First-principles data

Q: What does PET-OMat-S (machine-learned potential) give for Y2MoAl3 (space group R-3m, No. 166)?
A: The V/N is 20.2 Å³/atom.

Q: What does DFT (PBEsol) give for ZrMoCN (space group P-6, No. 174)?
A: The V/N is 11.9 Å³/atom.

Task: estimate the r2SCAN meta-GGA result for dihafnium silicide (Hf2Si) (space group I4/mcm, No. 140) ([110] axis strained uniaxially by +2%).
Answer: V/N 18.7 Å³/atom

Q: What does DFT-LDA give for BaNiGa (space group P-6m2, No. 187)?
A: The V/N is 23.2 Å³/atom.

Task: estimate the optB88-vdW result for ScAg2Ga (space group P4/mmm, No. 123).
Answer: V/N 18.8 Å³/atom

Q: What does GAM give for Sc3Ir2Sn3 (space group P-62m)?
A: The V/N is 20.0 Å³/atom.

Task: estimate the DFT (PBEsol) result for CsKAuBi (space group Ama2, No. 40).
Answer: V/N 38.8 Å³/atom

Task: estimate the DFT (PBEsol) result for Al3PNSb (space group P3m1, No. 156).
Answer: V/N 19.0 Å³/atom